Li2LuAsS (P3m1) | r²SCAN | shear modulus G 43.1 GPa | E-modulus 103 GPa
ScCoB4 (Cmmm) | r²SCAN | shear modulus G 189 GPa | E-modulus 447 GPa
CaRu₂As₂ (I4/mmm) | r²SCAN | shear modulus G 59 GPa | E-modulus 148 GPa
GdHfN₂ (Fd3̄m) | GGA-PBE | shear modulus G 144.4 GPa | E-modulus 350 GPa